Relaxed structures from a DFT study of the reaction SiH2Cl* → SiHCl* + H* (decomposition of an adsorbed fragment; the group's H moves to a surface Ge atom that is three or more bonds from its site, and its Si atom bonds to a surface Ge atom that is two bonds from its site) at the two atoms of one dimer (Ge-SiH2Cl and Ge-Cl) on otherwise clean Ge(001)-2×1, strained by −1.5% in its plane

They can include metastable forms and reference structures, such as a clean host or a free molecule. Learned potentials proposed many of the starting structures, and made any amorphous part.

A slab (Cl2Ge112H36Si), relaxed in r2SCAN+rVV10 with the first 64 atoms held:
151
Lattice="15.761 0 0 0 15.761 0 0 0 25" pbc="T T F"
H 1.97 0.81 6
H 5.91 0.81 6
H 9.851 0.81 6
H 13.791 0.81 6
H 1.97 3.13 6
H 5.91 3.13 6
H 9.851 3.13 6
H 13.791 3.13 6
H 1.97 4.751 6
H 5.91 4.751 6
H 9.851 4.751 6
H 13.791 4.751 6
H 1.97 7.07 6
H 5.91 7.07 6
H 9.851 7.07 6
H 13.791 7.07 6
H 1.97 8.691 6
H 5.91 8.691 6
H 9.851 8.691 6
H 13.791 8.691 6
H 1.97 11.01 6
H 5.91 11.01 6
H 9.851 11.01 6
H 13.791 11.01 6
H 1.97 12.631 6
H 5.91 12.631 6
H 9.851 12.631 6
H 13.791 12.631 6
H 1.97 14.951 6
H 5.91 14.951 6
H 9.851 14.951 6
H 13.791 14.951 6
Ge 1.97 1.97 7.013
Ge 5.91 1.97 7.013
Ge 9.851 1.97 7.013
Ge 13.791 1.97 7.013
Ge 1.97 5.91 7.013
Ge 5.91 5.91 7.013
Ge 9.851 5.91 7.013
Ge 13.791 5.91 7.013
Ge 1.97 9.851 7.013
Ge 5.91 9.851 7.013
Ge 9.851 9.851 7.013
Ge 13.791 9.851 7.013
Ge 1.97 13.791 7.013
Ge 5.91 13.791 7.013
Ge 9.851 13.791 7.013
Ge 13.791 13.791 7.013
Ge 0 1.97 8.442
Ge 3.94 1.97 8.442
Ge 7.88 1.97 8.442
Ge 11.821 1.97 8.442
Ge 0 5.91 8.442
Ge 3.94 5.91 8.442
Ge 7.88 5.91 8.442
Ge 11.821 5.91 8.442
Ge 0 9.851 8.442
Ge 3.94 9.851 8.442
Ge 7.88 9.851 8.442
Ge 11.821 9.851 8.442
Ge 0 13.791 8.442
Ge 3.94 13.791 8.442
Ge 7.88 13.791 8.442
Ge 11.821 13.791 8.442
Ge 11.866 7.897 9.847
Ge 3.957 0.003 9.881
Ge 7.841 0.003 9.875
Ge 11.831 0.006 9.883
Ge 15.697 0 9.874
Ge 3.978 3.931 9.857
Ge 7.853 3.938 9.854
Ge 11.88 3.923 9.853
Ge 15.744 3.934 9.863
Ge 3.964 7.887 9.859
Ge 7.837 7.884 9.864
Ge 15.73 7.884 9.861
Ge 3.985 11.818 9.873
Ge 7.856 11.818 9.868
Ge 11.846 11.815 9.887
Ge 15.723 11.824 9.87
Ge 1.986 3.944 11.21
Ge 9.869 3.9 11.168
Ge 1.964 7.878 11.212
Ge 9.862 7.921 11.172
Ge 1.975 11.816 11.208
Ge 1.938 15.758 11.224
Ge 9.823 0.021 11.253
Ge 9.834 11.802 11.251
Ge 5.908 0.013 11.394
Ge 5.915 3.935 11.353
Ge 13.815 3.913 11.372
Ge 5.893 7.892 11.368
Ge 13.795 7.897 11.363
Ge 5.935 11.805 11.388
Ge 13.794 11.833 11.398
Ge 13.765 15.756 11.404
Ge 9.983 5.91 12.444
Ge 1.964 1.977 12.624
Ge 2.042 5.904 12.603
Ge 1.999 9.854 12.599
Ge 1.971 13.78 12.626
Ge 9.914 13.791 12.626
Ge 9.838 1.999 12.67
Ge 9.838 9.826 12.673
Ge 5.884 5.905 12.796
Ge 13.841 5.907 12.792
Ge 5.892 13.789 12.844
Ge 5.905 1.989 12.874
Ge 13.764 1.969 12.887
Ge 5.883 9.842 12.886
Ge 13.761 9.853 12.861
Ge 13.755 13.79 12.899
Ge 8.068 5.909 13.849
Ge 11.779 5.883 14.085
Ge 0.069 1.822 14.232
Ge 11.697 1.894 14.246
Ge 3.856 2.111 14.228
Ge 3.872 5.816 14.219
Ge 0.12 5.933 14.152
Ge 0.086 9.817 14.164
Ge 3.82 9.949 14.215
Ge 11.71 9.963 14.243
Ge 3.862 13.656 14.233
Ge 7.955 13.787 14.202
Ge 0.07 13.93 14.224
Ge 7.932 2.082 14.31
Ge 7.919 9.746 14.306
Ge 11.707 13.79 14.287
Ge 2.959 0.003 15.027
Ge 9.011 0.03 15.11
Ge 1.05 3.884 15.051
Ge 9.011 11.785 15.113
Ge 1.032 11.866 15.056
Ge 11.122 7.854 15.344
Ge 11.145 3.965 15.425
Ge 3.308 7.88 15.405
Ge 8.663 4.171 15.465
Ge 8.632 7.656 15.466
Ge 0.82 7.875 15.45
Ge 11.373 15.744 15.845
Ge 3.43 3.964 15.866
Ge 3.412 11.8 15.866
Ge 11.376 11.85 15.866
Ge 0.582 15.753 15.866
H 6.318 5.906 16.78
H 11.687 4.058 16.858
Si 7.8 5.904 16.945
H 0.21 7.861 16.858
H 3.798 7.885 16.864
Cl 11.935 7.717 17.375
Cl 8.201 5.906 18.964

A slab (Cl2Ge112H34Si), relaxed in r2SCAN+rVV10 with the first 64 atoms held:
149
Lattice="15.761 0 0 0 15.761 0 0 0 25" pbc="T T F"
H 1.97 0.81 6
H 5.91 0.81 6
H 9.851 0.81 6
H 13.791 0.81 6
H 1.97 3.13 6
H 5.91 3.13 6
H 9.851 3.13 6
H 13.791 3.13 6
H 1.97 4.751 6
H 5.91 4.751 6
H 9.851 4.751 6
H 13.791 4.751 6
H 1.97 7.07 6
H 5.91 7.07 6
H 9.851 7.07 6
H 13.791 7.07 6
H 1.97 8.691 6
H 5.91 8.691 6
H 9.851 8.691 6
H 13.791 8.691 6
H 1.97 11.01 6
H 5.91 11.01 6
H 9.851 11.01 6
H 13.791 11.01 6
H 1.97 12.631 6
H 5.91 12.631 6
H 9.851 12.631 6
H 13.791 12.631 6
H 1.97 14.951 6
H 5.91 14.951 6
H 9.851 14.951 6
H 13.791 14.951 6
Ge 1.97 1.97 7.013
Ge 5.91 1.97 7.013
Ge 9.851 1.97 7.013
Ge 13.791 1.97 7.013
Ge 1.97 5.91 7.013
Ge 5.91 5.91 7.013
Ge 9.851 5.91 7.013
Ge 13.791 5.91 7.013
Ge 1.97 9.851 7.013
Ge 5.91 9.851 7.013
Ge 9.851 9.851 7.013
Ge 13.791 9.851 7.013
Ge 1.97 13.791 7.013
Ge 5.91 13.791 7.013
Ge 9.851 13.791 7.013
Ge 13.791 13.791 7.013
Ge 0 1.97 8.442
Ge 3.94 1.97 8.442
Ge 7.88 1.97 8.442
Ge 11.821 1.97 8.442
Ge 0 5.91 8.442
Ge 3.94 5.91 8.442
Ge 7.88 5.91 8.442
Ge 11.821 5.91 8.442
Ge 0 9.851 8.442
Ge 3.94 9.851 8.442
Ge 7.88 9.851 8.442
Ge 11.821 9.851 8.442
Ge 0 13.791 8.442
Ge 3.94 13.791 8.442
Ge 7.88 13.791 8.442
Ge 11.821 13.791 8.442
Ge 11.865 7.897 9.846
Ge 3.959 0.003 9.88
Ge 7.843 0.005 9.878
Ge 11.83 0.007 9.885
Ge 15.698 0 9.873
Ge 3.976 3.932 9.858
Ge 7.852 3.936 9.855
Ge 11.879 3.922 9.855
Ge 15.744 3.934 9.864
Ge 3.96 7.888 9.861
Ge 7.835 7.884 9.864
Ge 15.729 7.884 9.862
Ge 3.984 11.817 9.874
Ge 7.855 11.818 9.865
Ge 11.848 11.815 9.885
Ge 15.725 11.823 9.871
Ge 1.984 3.947 11.216
Ge 9.868 3.898 11.173
Ge 1.96 7.879 11.218
Ge 9.861 7.925 11.169
Ge 1.974 11.815 11.214
Ge 9.835 11.802 11.244
Ge 1.941 15.759 11.22
Ge 9.827 0.024 11.262
Ge 5.908 0.011 11.394
Ge 5.915 3.933 11.352
Ge 13.815 3.912 11.373
Ge 5.89 7.893 11.368
Ge 13.792 7.898 11.362
Ge 5.936 11.807 11.384
Ge 13.796 11.833 11.395
Ge 13.765 15.752 11.401
Ge 9.978 5.91 12.442
Ge 1.963 1.974 12.62
Ge 2.049 5.911 12.617
Ge 2.006 9.849 12.613
Ge 1.971 13.784 12.624
Ge 9.914 13.785 12.621
Ge 9.826 2.009 12.696
Ge 9.837 9.829 12.669
Ge 5.883 5.904 12.791
Ge 13.836 5.907 12.791
Ge 5.891 13.788 12.843
Ge 5.901 1.988 12.875
Ge 13.772 1.965 12.884
Ge 5.886 9.847 12.883
Ge 13.756 9.854 12.858
Ge 13.757 13.788 12.896
Ge 8.062 5.923 13.847
Ge 11.78 5.868 14.088
Ge 0.073 1.819 14.23
Ge 3.852 2.112 14.225
Ge 3.885 5.808 14.227
Ge 0.107 5.944 14.162
Ge 0.072 9.807 14.174
Ge 3.833 9.956 14.223
Ge 11.707 9.961 14.238
Ge 3.862 13.654 14.232
Ge 7.956 13.793 14.196
Ge 0.071 13.931 14.221
Ge 11.716 1.878 14.256
Ge 7.91 2.094 14.338
Ge 7.921 9.755 14.301
Ge 11.708 13.775 14.278
Ge 2.959 0.002 15.025
Ge 1.04 3.889 15.042
Ge 1.025 11.861 15.043
Ge 9.003 0.041 15.104
Ge 9.013 11.793 15.114
Ge 11.122 7.849 15.334
Ge 3.34 7.879 15.407
Ge 11.162 3.955 15.462
Ge 8.663 4.187 15.468
Ge 8.632 7.667 15.464
Ge 0.824 7.875 15.482
Ge 11.367 15.724 15.832
Ge 3.42 3.958 15.867
Ge 3.402 11.805 15.868
Ge 11.379 11.843 15.867
Ge 0.582 15.751 15.867
H 6.304 5.924 16.756
Si 7.785 5.92 16.939
H 3.837 7.885 16.863
Cl 11.93 7.721 17.369
Cl 8.159 5.932 18.963

A slab (Cl2Ge112H34Si), relaxed in r2SCAN+rVV10 with the first 64 atoms held:
149
Lattice="15.761 0 0 0 15.761 0 0 0 25" pbc="T T F"
H 1.97 0.81 6
H 5.91 0.81 6
H 9.851 0.81 6
H 13.791 0.81 6
H 1.97 3.13 6
H 5.91 3.13 6
H 9.851 3.13 6
H 13.791 3.13 6
H 1.97 4.751 6
H 5.91 4.751 6
H 9.851 4.751 6
H 13.791 4.751 6
H 1.97 7.07 6
H 5.91 7.07 6
H 9.851 7.07 6
H 13.791 7.07 6
H 1.97 8.691 6
H 5.91 8.691 6
H 9.851 8.691 6
H 13.791 8.691 6
H 1.97 11.01 6
H 5.91 11.01 6
H 9.851 11.01 6
H 13.791 11.01 6
H 1.97 12.631 6
H 5.91 12.631 6
H 9.851 12.631 6
H 13.791 12.631 6
H 1.97 14.951 6
H 5.91 14.951 6
H 9.851 14.951 6
H 13.791 14.951 6
Ge 1.97 1.97 7.013
Ge 5.91 1.97 7.013
Ge 9.851 1.97 7.013
Ge 13.791 1.97 7.013
Ge 1.97 5.91 7.013
Ge 5.91 5.91 7.013
Ge 9.851 5.91 7.013
Ge 13.791 5.91 7.013
Ge 1.97 9.851 7.013
Ge 5.91 9.851 7.013
Ge 9.851 9.851 7.013
Ge 13.791 9.851 7.013
Ge 1.97 13.791 7.013
Ge 5.91 13.791 7.013
Ge 9.851 13.791 7.013
Ge 13.791 13.791 7.013
Ge 0 1.97 8.442
Ge 3.94 1.97 8.442
Ge 7.88 1.97 8.442
Ge 11.821 1.97 8.442
Ge 0 5.91 8.442
Ge 3.94 5.91 8.442
Ge 7.88 5.91 8.442
Ge 11.821 5.91 8.442
Ge 0 9.851 8.442
Ge 3.94 9.851 8.442
Ge 7.88 9.851 8.442
Ge 11.821 9.851 8.442
Ge 0 13.791 8.442
Ge 3.94 13.791 8.442
Ge 7.88 13.791 8.442
Ge 11.821 13.791 8.442
Ge 7.861 3.936 9.848
Ge 11.86 7.893 9.846
Ge 3.967 0.004 9.882
Ge 7.831 0.004 9.882
Ge 11.811 0.007 9.88
Ge 15.695 0 9.875
Ge 3.986 3.934 9.859
Ge 11.894 3.928 9.85
Ge 15.752 3.94 9.866
Ge 3.955 7.885 9.864
Ge 7.845 7.884 9.866
Ge 15.709 7.879 9.874
Ge 4.001 11.82 9.881
Ge 7.865 11.82 9.868
Ge 11.849 11.811 9.889
Ge 15.736 11.819 9.876
Ge 1.996 3.942 11.215
Ge 9.881 3.899 11.151
Ge 1.95 7.878 11.216
Ge 9.87 7.927 11.179
Ge 1.991 11.821 11.214
Ge 1.942 15.758 11.211
Ge 9.818 0.022 11.264
Ge 5.925 3.917 11.35
Ge 9.842 11.805 11.253
Ge 5.902 0.01 11.415
Ge 13.744 0.004 11.383
Ge 13.824 3.933 11.372
Ge 5.892 7.901 11.36
Ge 13.765 7.882 11.38
Ge 5.95 11.824 11.402
Ge 13.798 11.81 11.392
Ge 9.969 5.902 12.433
Ge 1.951 1.969 12.615
Ge 1.988 5.91 12.632
Ge 1.958 9.85 12.619
Ge 1.967 13.791 12.627
Ge 9.826 13.793 12.629
Ge 9.782 2.015 12.663
Ge 9.826 9.826 12.666
Ge 5.89 5.905 12.791
Ge 5.928 1.999 12.912
Ge 13.752 1.969 12.882
Ge 13.796 5.896 12.865
Ge 5.923 9.844 12.895
Ge 13.757 9.837 12.9
Ge 5.944 13.8 12.904
Ge 13.76 13.789 12.875
Ge 8.06 5.902 13.853
Ge 11.705 5.754 14.127
Ge 0.061 1.836 14.218
Ge 3.843 2.103 14.212
Ge 11.69 2.189 14.217
Ge 3.893 5.766 14.232
Ge 0.084 6.04 14.219
Ge 0.069 9.705 14.225
Ge 11.689 9.945 14.235
Ge 3.851 9.978 14.214
Ge 3.868 13.648 14.224
Ge 11.709 13.645 14.23
Ge 0.061 13.921 14.216
Ge 8.009 13.872 14.249
Ge 7.961 2.022 14.331
Ge 7.969 9.816 14.279
Ge 10.75 0.024 15.01
Ge 0.984 3.934 15.028
Ge 2.963 7.87 15.023
Ge 0.972 11.815 15.022
Ge 2.954 15.754 15.025
Ge 11.036 7.811 15.363
Ge 8.744 4.17 15.51
Ge 8.559 7.679 15.511
Ge 8.7 11.847 15.544
Ge 8.428 0.037 15.877
Ge 3.363 3.93 15.874
Ge 0.583 7.867 15.877
Ge 3.351 11.815 15.866
Ge 11.214 11.8 15.926
Ge 0.571 15.755 15.862
Ge 11.253 4.022 15.951
H 6.244 5.897 16.711
Si 7.722 5.874 16.927
H 7.948 11.839 16.891
Cl 11.884 7.728 17.379
Cl 8.038 5.923 18.963

A slab (Cl2Ge112H34Si), relaxed in r2SCAN+rVV10 with the first 64 atoms held:
149
Lattice="15.761 0 0 0 15.761 0 0 0 25" pbc="T T F"
H 1.97 0.81 6
H 5.91 0.81 6
H 9.851 0.81 6
H 13.791 0.81 6
H 1.97 3.13 6
H 5.91 3.13 6
H 9.851 3.13 6
H 13.791 3.13 6
H 1.97 4.751 6
H 5.91 4.751 6
H 9.851 4.751 6
H 13.791 4.751 6
H 1.97 7.07 6
H 5.91 7.07 6
H 9.851 7.07 6
H 13.791 7.07 6
H 1.97 8.691 6
H 5.91 8.691 6
H 9.851 8.691 6
H 13.791 8.691 6
H 1.97 11.01 6
H 5.91 11.01 6
H 9.851 11.01 6
H 13.791 11.01 6
H 1.97 12.631 6
H 5.91 12.631 6
H 9.851 12.631 6
H 13.791 12.631 6
H 1.97 14.951 6
H 5.91 14.951 6
H 9.851 14.951 6
H 13.791 14.951 6
Ge 1.97 1.97 7.013
Ge 5.91 1.97 7.013
Ge 9.851 1.97 7.013
Ge 13.791 1.97 7.013
Ge 1.97 5.91 7.013
Ge 5.91 5.91 7.013
Ge 9.851 5.91 7.013
Ge 13.791 5.91 7.013
Ge 1.97 9.851 7.013
Ge 5.91 9.851 7.013
Ge 9.851 9.851 7.013
Ge 13.791 9.851 7.013
Ge 1.97 13.791 7.013
Ge 5.91 13.791 7.013
Ge 9.851 13.791 7.013
Ge 13.791 13.791 7.013
Ge 0 1.97 8.442
Ge 3.94 1.97 8.442
Ge 7.88 1.97 8.442
Ge 11.821 1.97 8.442
Ge 0 5.91 8.442
Ge 3.94 5.91 8.442
Ge 7.88 5.91 8.442
Ge 11.821 5.91 8.442
Ge 0 9.851 8.442
Ge 3.94 9.851 8.442
Ge 7.88 9.851 8.442
Ge 11.821 9.851 8.442
Ge 0 13.791 8.442
Ge 3.94 13.791 8.442
Ge 7.88 13.791 8.442
Ge 11.821 13.791 8.442
Ge 7.83 -0.001 9.88
Ge 15.698 -0.001 9.874
Ge 3.989 3.942 9.878
Ge 7.858 3.943 9.868
Ge 11.855 3.947 9.891
Ge 15.736 3.943 9.869
Ge 3.948 7.875 9.861
Ge 7.836 7.88 9.867
Ge 11.863 7.864 9.851
Ge 15.713 7.881 9.871
Ge 3.982 11.829 9.86
Ge 7.863 11.827 9.857
Ge 11.898 11.831 9.854
Ge 15.755 11.823 9.864
Ge 3.964 15.754 9.874
Ge 11.817 15.752 9.885
Ge 1.979 3.951 11.216
Ge 9.842 3.972 11.245
Ge 1.949 7.871 11.218
Ge 9.86 7.857 11.176
Ge 1.991 11.8 11.218
Ge 9.888 11.873 11.163
Ge 1.948 15.752 11.206
Ge 9.811 15.732 11.265
Ge 5.938 3.95 11.394
Ge 13.811 3.951 11.389
Ge 5.883 7.872 11.364
Ge 13.776 7.878 11.382
Ge 5.92 11.832 11.357
Ge 13.833 11.818 11.371
Ge 5.898 15.74 11.405
Ge 13.753 15.758 11.388
Ge 9.99 9.87 12.451
Ge 1.962 1.965 12.595
Ge 9.86 1.979 12.619
Ge 1.985 5.907 12.627
Ge 2.023 9.841 12.62
Ge 1.964 13.782 12.611
Ge 9.833 5.945 12.666
Ge 9.798 13.753 12.689
Ge 5.873 9.862 12.82
Ge 5.912 1.969 12.867
Ge 13.79 1.973 12.878
Ge 5.866 5.923 12.894
Ge 13.789 5.917 12.905
Ge 13.823 9.857 12.879
Ge 5.943 13.766 12.912
Ge 13.77 13.778 12.882
Ge 8.064 9.858 13.844
Ge 11.736 10.016 14.147
Ge 0.091 1.833 14.212
Ge 7.97 1.802 14.218
Ge 3.848 2.113 14.199
Ge 11.738 2.118 14.232
Ge 11.704 5.837 14.228
Ge 3.812 5.862 14.234
Ge 0.096 6.06 14.231
Ge 0.123 9.689 14.21
Ge 3.851 9.899 14.227
Ge 3.858 13.625 14.209
Ge 11.722 13.609 14.239
Ge 0.078 13.905 14.214
Ge 7.914 6.018 14.282
Ge 7.964 13.721 14.352
Ge 1.028 3.941 15.021
Ge 1.045 11.799 15.017
Ge 10.819 15.747 15.013
Ge 2.937 15.752 15.013
Ge 8.916 3.906 15.082
Ge 11.091 7.96 15.342
Ge 3.182 7.886 15.487
Ge 8.605 8.106 15.487
Ge 8.731 11.588 15.493
Ge 3.383 3.961 15.856
Ge 11.285 3.973 15.897
Ge 0.654 7.883 15.9
Ge 3.401 11.791 15.864
Ge 11.254 11.754 15.914
Ge 0.572 15.746 15.874
Ge 8.475 15.711 15.864
H 6.258 9.838 16.72
H 3.909 7.889 16.849
Si 7.735 9.878 16.924
Cl 11.894 8.021 17.378
Cl 8.075 9.842 18.955

A slab (Cl2Ge112H34Si), relaxed in r2SCAN+rVV10 with the first 64 atoms held:
149
Lattice="15.761 0 0 0 15.761 0 0 0 25" pbc="T T F"
H 1.97 0.81 6
H 5.91 0.81 6
H 9.851 0.81 6
H 13.791 0.81 6
H 1.97 3.13 6
H 5.91 3.13 6
H 9.851 3.13 6
H 13.791 3.13 6
H 1.97 4.751 6
H 5.91 4.751 6
H 9.851 4.751 6
H 13.791 4.751 6
H 1.97 7.07 6
H 5.91 7.07 6
H 9.851 7.07 6
H 13.791 7.07 6
H 1.97 8.691 6
H 5.91 8.691 6
H 9.851 8.691 6
H 13.791 8.691 6
H 1.97 11.01 6
H 5.91 11.01 6
H 9.851 11.01 6
H 13.791 11.01 6
H 1.97 12.631 6
H 5.91 12.631 6
H 9.851 12.631 6
H 13.791 12.631 6
H 1.97 14.951 6
H 5.91 14.951 6
H 9.851 14.951 6
H 13.791 14.951 6
Ge 1.97 1.97 7.013
Ge 5.91 1.97 7.013
Ge 9.851 1.97 7.013
Ge 13.791 1.97 7.013
Ge 1.97 5.91 7.013
Ge 5.91 5.91 7.013
Ge 9.851 5.91 7.013
Ge 13.791 5.91 7.013
Ge 1.97 9.851 7.013
Ge 5.91 9.851 7.013
Ge 9.851 9.851 7.013
Ge 13.791 9.851 7.013
Ge 1.97 13.791 7.013
Ge 5.91 13.791 7.013
Ge 9.851 13.791 7.013
Ge 13.791 13.791 7.013
Ge 0 1.97 8.442
Ge 3.94 1.97 8.442
Ge 7.88 1.97 8.442
Ge 11.821 1.97 8.442
Ge 0 5.91 8.442
Ge 3.94 5.91 8.442
Ge 7.88 5.91 8.442
Ge 11.821 5.91 8.442
Ge 0 9.851 8.442
Ge 3.94 9.851 8.442
Ge 7.88 9.851 8.442
Ge 11.821 9.851 8.442
Ge 0 13.791 8.442
Ge 3.94 13.791 8.442
Ge 7.88 13.791 8.442
Ge 11.821 13.791 8.442
Ge 3.966 0.004 9.877
Ge 7.832 0.002 9.882
Ge 11.809 0.006 9.887
Ge 15.698 0.001 9.869
Ge 3.985 3.929 9.864
Ge 7.861 3.935 9.859
Ge 11.893 3.927 9.854
Ge 15.752 3.939 9.861
Ge 3.949 7.883 9.865
Ge 7.833 7.882 9.87
Ge 11.863 7.896 9.852
Ge 15.715 7.883 9.868
Ge 3.991 11.816 9.88
Ge 7.86 11.82 9.872
Ge 11.852 11.813 9.893
Ge 15.736 11.823 9.865
Ge 9.886 3.912 11.163
Ge 1.989 3.955 11.217
Ge 1.951 7.871 11.222
Ge 9.859 7.923 11.174
Ge 1.978 11.804 11.212
Ge 1.946 15.757 11.203
Ge 9.807 0.043 11.272
Ge 9.843 11.804 11.253
Ge 5.901 0.024 11.409
Ge 13.753 0.003 11.379
Ge 5.921 3.928 11.365
Ge 13.83 3.936 11.368
Ge 5.882 7.888 11.372
Ge 13.778 7.89 11.375
Ge 5.94 11.811 11.4
Ge 13.81 11.813 11.386
Ge 9.978 5.909 12.454
Ge 1.944 1.968 12.598
Ge 2.021 5.905 12.634
Ge 1.984 9.846 12.613
Ge 1.973 13.786 12.601
Ge 9.855 13.796 12.636
Ge 9.784 2.029 12.688
Ge 9.834 9.827 12.671
Ge 5.87 5.897 12.834
Ge 5.941 1.994 12.931
Ge 13.761 1.974 12.871
Ge 13.822 5.913 12.856
Ge 5.874 9.832 12.912
Ge 13.788 9.854 12.895
Ge 5.918 13.79 12.877
Ge 13.79 13.792 12.87
Ge 8.062 5.894 13.866
Ge 11.748 5.766 14.126
Ge 0.06 1.82 14.204
Ge 3.837 2.14 14.193
Ge 11.714 2.16 14.227
Ge 0.104 6.047 14.203
Ge 0.094 9.673 14.218
Ge 3.801 9.921 14.222
Ge 11.709 9.947 14.227
Ge 3.858 13.657 14.21
Ge 11.746 13.667 14.237
Ge 0.093 13.901 14.206
Ge 7.968 13.957 14.237
Ge 3.851 5.888 14.251
Ge 7.928 9.745 14.305
Ge 7.973 2.031 14.369
Ge 2.918 0.014 15.01
Ge 10.815 0.033 15.022
Ge 0.994 3.929 15.012
Ge 1.032 11.787 15.017
Ge 8.93 11.853 15.093
Ge 11.114 7.822 15.322
Ge 8.737 4.173 15.499
Ge 8.631 7.629 15.494
Ge 3.141 7.906 15.49
Ge 8.468 0.04 15.883
Ge 3.348 3.966 15.852
Ge 11.281 4.03 15.876
Ge 0.62 7.857 15.898
Ge 3.386 11.804 15.867
Ge 11.303 11.812 15.895
Ge 0.561 15.748 15.874
H 3.854 7.959 16.854
Si 8.039 5.88 17.12
Cl 11.908 7.747 17.368
Cl 6.008 5.918 17.5
H 8.705 5.929 18.45

A slab (Cl2Ge112H34Si), relaxed in r2SCAN+rVV10 with the first 64 atoms held:
149
Lattice="15.761 0 0 0 15.761 0 0 0 25" pbc="T T F"
H 1.97 0.81 6
H 5.91 0.81 6
H 9.851 0.81 6
H 13.791 0.81 6
H 1.97 3.13 6
H 5.91 3.13 6
H 9.851 3.13 6
H 13.791 3.13 6
H 1.97 4.751 6
H 5.91 4.751 6
H 9.851 4.751 6
H 13.791 4.751 6
H 1.97 7.07 6
H 5.91 7.07 6
H 9.851 7.07 6
H 13.791 7.07 6
H 1.97 8.691 6
H 5.91 8.691 6
H 9.851 8.691 6
H 13.791 8.691 6
H 1.97 11.01 6
H 5.91 11.01 6
H 9.851 11.01 6
H 13.791 11.01 6
H 1.97 12.631 6
H 5.91 12.631 6
H 9.851 12.631 6
H 13.791 12.631 6
H 1.97 14.951 6
H 5.91 14.951 6
H 9.851 14.951 6
H 13.791 14.951 6
Ge 1.97 1.97 7.013
Ge 5.91 1.97 7.013
Ge 9.851 1.97 7.013
Ge 13.791 1.97 7.013
Ge 1.97 5.91 7.013
Ge 5.91 5.91 7.013
Ge 9.851 5.91 7.013
Ge 13.791 5.91 7.013
Ge 1.97 9.851 7.013
Ge 5.91 9.851 7.013
Ge 9.851 9.851 7.013
Ge 13.791 9.851 7.013
Ge 1.97 13.791 7.013
Ge 5.91 13.791 7.013
Ge 9.851 13.791 7.013
Ge 13.791 13.791 7.013
Ge 0 1.97 8.442
Ge 3.94 1.97 8.442
Ge 7.881 1.97 8.442
Ge 11.821 1.97 8.442
Ge 0 5.91 8.442
Ge 3.94 5.91 8.442
Ge 7.881 5.91 8.442
Ge 11.821 5.91 8.442
Ge 0 9.851 8.442
Ge 3.94 9.851 8.442
Ge 7.881 9.851 8.442
Ge 11.821 9.851 8.442
Ge 0 13.791 8.442
Ge 3.94 13.791 8.442
Ge 7.881 13.791 8.442
Ge 11.821 13.791 8.442
Ge 11.86 7.863 9.846
Ge 11.894 11.835 9.847
Ge 7.822 -0.001 9.88
Ge 15.695 0 9.869
Ge 3.999 3.943 9.877
Ge 7.863 3.94 9.871
Ge 11.856 3.946 9.888
Ge 15.736 3.941 9.87
Ge 3.95 7.873 9.859
Ge 7.833 7.877 9.861
Ge 15.713 7.876 9.865
Ge 3.993 11.83 9.86
Ge 7.861 11.827 9.856
Ge 15.759 11.825 9.86
Ge 3.963 15.757 9.878
Ge 11.812 15.755 9.88
Ge 1.94 0.005 11.208
Ge 1.989 3.946 11.211
Ge 9.855 7.836 11.169
Ge 1.949 7.885 11.214
Ge 2 11.826 11.213
Ge 9.889 11.86 11.159
Ge 9.847 3.959 11.254
Ge 9.806 15.731 11.258
Ge 13.748 0.005 11.38
Ge 5.945 3.942 11.399
Ge 13.806 3.945 11.393
Ge 5.882 7.871 11.358
Ge 13.777 7.862 11.372
Ge 5.927 11.845 11.364
Ge 13.828 11.828 11.36
Ge 5.893 15.746 11.413
Ge 9.963 9.851 12.435
Ge 1.964 1.975 12.615
Ge 9.84 1.966 12.637
Ge 1.96 5.915 12.622
Ge 1.998 9.855 12.621
Ge 1.954 13.799 12.617
Ge 9.826 5.934 12.676
Ge 9.774 13.749 12.672
Ge 5.888 9.855 12.782
Ge 13.851 9.851 12.806
Ge 13.788 13.789 12.842
Ge 5.903 1.969 12.875
Ge 13.783 1.97 12.864
Ge 5.897 5.926 12.874
Ge 13.772 5.909 12.878
Ge 5.926 13.773 12.911
Ge 8.058 9.86 13.857
Ge 11.769 9.871 14.062
Ge 0.074 1.843 14.218
Ge 7.953 1.824 14.243
Ge 3.849 2.108 14.224
Ge 11.737 2.115 14.238
Ge 3.849 5.785 14.224
Ge 11.705 5.792 14.23
Ge 0.068 6.056 14.226
Ge 0.098 9.716 14.21
Ge 3.89 9.996 14.225
Ge 3.845 13.659 14.217
Ge 11.723 13.741 14.186
Ge 0.061 13.932 14.22
Ge 7.917 6.003 14.314
Ge 7.959 13.812 14.352
Ge 2.943 0.001 15.022
Ge 0.974 3.95 15.022
Ge 2.969 7.897 15.026
Ge 0.973 11.828 15.006
Ge 10.787 0.036 15.064
Ge 8.905 3.905 15.099
Ge 11.12 7.903 15.32
Ge 11.062 11.745 15.43
Ge 8.634 8.113 15.459
Ge 8.568 11.618 15.469
Ge 0.564 0.007 15.862
Ge 3.353 3.946 15.866
Ge 11.288 3.955 15.89
Ge 0.582 7.892 15.872
Ge 3.344 11.83 15.86
Ge 8.428 15.744 15.906
H 11.679 11.716 16.836
Si 8.02 9.838 17.08
Cl 11.903 8.063 17.368
Cl 5.971 9.749 17.385
H 8.631 9.842 18.437
